First-principles data

dissociation of cyclo[CH(SiH₃)CHCHCHCH]* into cyclo[CH(SiH₂)CHCHCHCH]* and H* on the Si-terminated (011) surface of MnP-type RhSi (axes b < a < c) by harmonic transition-state theory on rev-vdW-DF2 (remark: this method missed its lab check on barriers; a pose with a barely broken bond is lower; the barrier may be too low, as DFT didn't follow the whole path; it probably has a faster way to split) → log10 of the rate constant of the forward reaction in s⁻¹ at 200 °C 12.1, log10 of the rate constant of the forward reaction in s⁻¹ at 300 °C 12.3, log10 of the rate constant of the forward reaction in s⁻¹ at 400 °C 12.5
the reaction CH2CCHC(CH2)O* → CH2CCHCCH2* + O* on Mo(111) by harmonic transition-state theory on rev-vdW-DF2 (remark: this method missed its lab check on barriers) → log10 of the rate constant of the forward reaction in s⁻¹ at 200 °C 4.3, log10 of the rate constant of the forward reaction in s⁻¹ at 300 °C 5.9, log10 of the rate constant of the forward reaction in s⁻¹ at 400 °C 7.0, log10 of the reverse rate constant in s⁻¹ at 300 °C, per site at unit coverages 0.2
the reaction TaI4* → TaI3* + I* on Al-terminated Al3Ta(110) by harmonic transition-state theory on rev-vdW-DF2 (remark: this method missed its lab check on barriers) → log10 of the rate constant of the forward reaction in s⁻¹ at 200 °C 10.9, log10 of the rate constant of the forward reaction in s⁻¹ at 300 °C 11.1, log10 of the rate constant of the forward reaction in s⁻¹ at 400 °C 11.3, log10 of the reverse rate constant in s⁻¹ at 300 °C, per site at unit coverages 6.8
dissociation of adsorbed Mo(NH₂)I₃ into adsorbed Mo(NH)I₃ and H on Mo/N-terminated β-Mo₂N(001) by harmonic transition-state theory on RPBE//rev-vdW-DF2 (remark: the program warned about an electronic state; close to its periodic image, so may depend on the cell's size) → log10 of the rate constant of the forward reaction in s⁻¹ at 200 °C 2.0, log10 of the rate constant of the forward reaction in s⁻¹ at 300 °C 4.0, log10 of the rate constant of the forward reaction in s⁻¹ at 400 °C 5.5
Al(CH₃)₂BrCl(ads) → Al(CH₃)BrCl(ads) + CH₃(ads) on γ-TiAl(110) with Al termination by harmonic transition-state theory on RPBE//rev-vdW-DF2 (remark: a lower path, on which other bonds change too, may exist) → log10 of the rate constant of the forward reaction in s⁻¹ at 200 °C 1.9, log10 of the rate constant of the forward reaction in s⁻¹ at 300 °C 3.8, log10 of the rate constant of the forward reaction in s⁻¹ at 400 °C 5.1, log10 of the reverse rate constant in s⁻¹ at 300 °C, per site at unit coverages 2.5
cleavage of chain-like *C6 into *CCCC and *C2 on the (211) facet of Rh, chain-C6: a chain of bare carbon atoms by harmonic transition-state theory on optB88-vdW//rev-vdW-DF2 (remark: the same calculation in rev-vdW-DF2 missed its lab check on barriers) → log10 of the rate constant of the forward reaction in s⁻¹ at 200 °C 3.5, log10 of the rate constant of the forward reaction in s⁻¹ at 300 °C 5.3, log10 of the rate constant of the forward reaction in s⁻¹ at 400 °C 6.5, log10 of the reverse rate constant in s⁻¹ at 300 °C, per site at unit coverages -1.2
formation of HF* and Ir* from IrF* and H* on the Si-terminated (011) surface of IrSi (lattice constants b < a < c) by harmonic transition-state theory on RPBE//rev-vdW-DF2 (remark: the saddle is only one stage's, and another may be higher; DFT didn't follow the whole path) → log10 k_fwd (s⁻¹ per site, unit coverages) at 200 °C 4.7, log10 k_fwd (s⁻¹ per site, unit coverages) at 300 °C 6.0, log10 k_fwd (s⁻¹ per site, unit coverages) at 400 °C 7.0, log10 of the reverse rate constant in s⁻¹ at 300 °C, per site at unit coverages 10.4
reaction cyclo[CCCHCHCH]* → CHCHCCCH* on Co/Si-terminated CoSi(100) precovered with 16.2 Si per nm², A = 1.17 nm² by harmonic transition-state theory on optB88-vdW//rev-vdW-DF2 (remark: the same calculation in rev-vdW-DF2 missed its lab check on clean surfaces' barriers; the surface itself rearranges; the layer rearranges into a lower form than its reference; the barrier may be far too high, as the path may not begin at the reactant's lowest pose; the layer is metastable) → log10 of the rate constant of the forward reaction in s⁻¹ at 200 °C -16.6, log10 of the rate constant of the forward reaction in s⁻¹ at 300 °C -11.5, log10 of the rate constant of the forward reaction in s⁻¹ at 400 °C -7.9
the reaction acac* + CH3CH2OH* → Hacac* + CH3CH2O* on Ni(111), Hacac: acetylacetone (enol), acac: acetylacetonate by harmonic transition-state theory on RPBE//rev-vdW-DF2 (remark: a lower minimum lies just before the saddle) → log10 k_fwd (s⁻¹ per site, unit coverages) at 200 °C 8.8, log10 k_fwd (s⁻¹ per site, unit coverages) at 300 °C 9.4, log10 k_fwd (s⁻¹ per site, unit coverages) at 400 °C 9.8
surface reaction AlH₃Cl(ads) + RuCl₃(ads) → RuHCl₃(ads) + AlH₂Cl(ads) on Ru(0001) by harmonic transition-state theory on RPBE//rev-vdW-DF2 (remark: only an estimate, as no saddle converged) → log10 k_fwd (s⁻¹ per site, unit coverages) at 200 °C 4.3, log10 k_fwd (s⁻¹ per site, unit coverages) at 300 °C 5.7, log10 k_fwd (s⁻¹ per site, unit coverages) at 400 °C 6.6, log10 of the reverse rate constant in s⁻¹ at 300 °C, per site at unit coverages 5.2
step in which adsorbed IrCl(CO)₃ and adsorbed O react to give adsorbed IrCl(CO)₂ and adsorbed CO₂ on Ir(111) by harmonic transition-state theory on optB88-vdW//rev-vdW-DF2 (remark: the same calculation in rev-vdW-DF2 missed its lab check on barriers; the saddle is only one stage's, and another may be higher; DFT didn't follow the whole path) → log10 k_fwd (s⁻¹ per site, unit coverages) at 200 °C 0.1, log10 k_fwd (s⁻¹ per site, unit coverages) at 300 °C 2.3, log10 k_fwd (s⁻¹ per site, unit coverages) at 400 °C 3.8, log10 of the reverse rate constant in s⁻¹ at 300 °C, per site at unit coverages 1.6
*CH₃CHCH → *CH₃CCH + *H on t-MoSi₂(112) (tetragonal phase, Si-terminated) by harmonic transition-state theory on optB88-vdW//rev-vdW-DF2 (remark: the same calculation in rev-vdW-DF2 missed its lab check on barriers; the surface itself rearranges; the saddle is mainly another motion than the bond's breaking) → log10 of the rate constant of the forward reaction in s⁻¹ at 200 °C -4.3, log10 of the rate constant of the forward reaction in s⁻¹ at 300 °C -1.7, log10 of the rate constant of the forward reaction in s⁻¹ at 400 °C 0.2, log10 of the reverse rate constant in s⁻¹ at 300 °C, per site at unit coverages -0.7
reaction Hacac* → acac* + H* on Al-terminated θ-CuAl2(001), Hacac: acetylacetone (enol), acac: acetylacetonate by harmonic transition-state theory on optB88-vdW//rev-vdW-DF2 (remark: the same calculation in rev-vdW-DF2 missed its lab check on barriers) → log10 of the rate constant of the forward reaction in s⁻¹ at 200 °C 11.9, log10 of the rate constant of the forward reaction in s⁻¹ at 300 °C 12.1, log10 of the rate constant of the forward reaction in s⁻¹ at 400 °C 12.3, common logarithm of the reaction probability per molecule striking the surface from the gas at 300 °C 0.0
the reaction Al(hfac)(CH3)* → Al(CH3)* + hfac* on Cu(111), hfac: hexafluoroacetylacetonate by harmonic transition-state theory on r2SCAN+rVV10//rev-vdW-DF2 (remark: the same calculation in rev-vdW-DF2 missed its lab check on barriers) → log10 of the rate constant of the forward reaction in s⁻¹ at 200 °C -3.1, log10 of the rate constant of the forward reaction in s⁻¹ at 300 °C -0.2, log10 of the rate constant of the forward reaction in s⁻¹ at 400 °C 1.9, log10 of the reverse rate constant in s⁻¹ at 300 °C, per site at unit coverages 11.5
step in which adsorbed CH₂CHCH₂ and adsorbed O react to give adsorbed CH₂CHCH and adsorbed OH on Co(0001) by harmonic transition-state theory on rev-vdW-DF2 (remark: this method missed its lab check on barriers) → log10 k_fwd (s⁻¹ per site, unit coverages) at 200 °C 2.2, log10 k_fwd (s⁻¹ per site, unit coverages) at 300 °C 4.1, log10 k_fwd (s⁻¹ per site, unit coverages) at 400 °C 5.4, log10 of the reverse rate constant in s⁻¹ at 300 °C, per site at unit coverages 6.5
the reaction SiHN(C(CH3)(NCH3))(CH3)* → Me-amd* + SiH* on Ni-terminated δ-Ni2Si(100) (axes b < a < c), Me-amd: N,N'-dimethylacetamidinate by harmonic transition-state theory on rev-vdW-DF2 (remark: this method missed its lab check on barriers) → log10 of the rate constant of the forward reaction in s⁻¹ at 200 °C 5.2, log10 of the rate constant of the forward reaction in s⁻¹ at 300 °C 6.5, log10 of the rate constant of the forward reaction in s⁻¹ at 400 °C 7.5, log10 of the reverse rate constant in s⁻¹ at 300 °C, per site at unit coverages 8.6
cyclo[CH(SiH₂)CHCHCHCH](ads) → C5H5(ads) + SiH₂(ads) over Si-terminated NiSi₂ (111) by harmonic transition-state theory on r2SCAN+rVV10//rev-vdW-DF2 (remark: the same calculation in rev-vdW-DF2 missed its lab check on barriers) → log10 of the rate constant of the forward reaction in s⁻¹ at 200 °C 0.3, log10 of the rate constant of the forward reaction in s⁻¹ at 300 °C 2.9, log10 of the rate constant of the forward reaction in s⁻¹ at 400 °C 4.6, log10 of the reverse rate constant in s⁻¹ at 300 °C, per site at unit coverages 4.9
breakdown of CHCC already adsorbed on Al/Ir-terminated IrAl(110) into CH* and C2* by harmonic transition-state theory on r2SCAN+rVV10//rev-vdW-DF2 (remark: the same calculation in rev-vdW-DF2 missed its lab check on barriers) → log10 of the rate constant of the forward reaction in s⁻¹ at 200 °C 5.0, log10 of the rate constant of the forward reaction in s⁻¹ at 300 °C 6.4, log10 of the rate constant of the forward reaction in s⁻¹ at 400 °C 7.3, log10 of the reverse rate constant in s⁻¹ at 300 °C, per site at unit coverages 2.2
reaction Pt(acac)* + H* → Pt* + Hacac* on Si-terminated PtSi(011) (axes b < a < c), Hacac: acetylacetone (enol), acac: acetylacetonate by harmonic transition-state theory on rev-vdW-DF2 (remark: this method missed its lab check on barriers; the barrier may be far too high, as the path may not begin at the reactant's lowest pose) → log10 k_fwd (s⁻¹ per site, unit coverages) at 200 °C -6.1, log10 k_fwd (s⁻¹ per site, unit coverages) at 300 °C -2.4, log10 k_fwd (s⁻¹ per site, unit coverages) at 400 °C 0.2, log10 of the reverse rate constant in s⁻¹ at 300 °C, per site at unit coverages 6.9
the reaction CHCCHCHC* → CCHCHC* + CH* on Si-terminated C49-TiSi2(021) (axes a < c < b) by harmonic transition-state theory on RPBE//rev-vdW-DF2 (remark: the barrier may be too low, as DFT didn't follow the whole path) → log10 of the rate constant of the forward reaction in s⁻¹ at 200 °C -2.1, log10 of the rate constant of the forward reaction in s⁻¹ at 300 °C 0.7, log10 of the rate constant of the forward reaction in s⁻¹ at 400 °C 2.6, log10 of the reverse rate constant in s⁻¹ at 300 °C, per site at unit coverages -1.6
the reaction TiCpNCl2* → TiNCl2* + (Cp)* on N/Ti-terminated TiN(100) by harmonic transition-state theory on RPBE//rev-vdW-DF2 → log10 of the rate constant of the forward reaction in s⁻¹ at 200 °C -11.3, log10 of the rate constant of the forward reaction in s⁻¹ at 300 °C -7.2, log10 of the rate constant of the forward reaction in s⁻¹ at 400 °C -4.2, log10 of the reverse rate constant in s⁻¹ at 300 °C, per site at unit coverages -2.5
the reaction CH2* → CH* + H* on Al-terminated RuAl(100) by harmonic transition-state theory on r2SCAN+rVV10//rev-vdW-DF2 (remark: the same calculation in rev-vdW-DF2 missed its lab check on barriers) → log10 of the rate constant of the forward reaction in s⁻¹ at 200 °C -0.9, log10 of the rate constant of the forward reaction in s⁻¹ at 300 °C 1.5, log10 of the rate constant of the forward reaction in s⁻¹ at 400 °C 3.3, log10 of the reverse rate constant in s⁻¹ at 300 °C, per site at unit coverages 5.2
reaction Sc(N(CH3)2)* + H* → Sc* + HN(CH3)2* on Al/Sc-terminated Al3Sc(111) by harmonic transition-state theory on RPBE//rev-vdW-DF2 (remark: the saddle is only one stage's, and another may be higher; DFT didn't follow the whole path) → log10 k_fwd (s⁻¹ per site, unit coverages) at 200 °C 3.3, log10 k_fwd (s⁻¹ per site, unit coverages) at 300 °C 5.3, log10 k_fwd (s⁻¹ per site, unit coverages) at 400 °C 6.6, log10 of the reverse rate constant in s⁻¹ at 300 °C, per site at unit coverages 12.8
reaction CN* → C* + N* on Ru/Si-terminated CsCl-type RuSi(110) by harmonic transition-state theory on r2SCAN+rVV10//rev-vdW-DF2 (remark: the same calculation in rev-vdW-DF2 missed its lab check on barriers) → log10 of the rate constant of the forward reaction in s⁻¹ at 200 °C -11.1, log10 of the rate constant of the forward reaction in s⁻¹ at 300 °C -7.1, log10 of the rate constant of the forward reaction in s⁻¹ at 400 °C -4.3, log10 of the reverse rate constant in s⁻¹ at 300 °C, per site at unit coverages -4.1